SrRu2Si2 (space group I4/mmm) | HSE06 hybrid DFT | minimum optical phonon frequency ω$_{min}$ at the Γ point (imaginary modes negative): 123.0 1/cm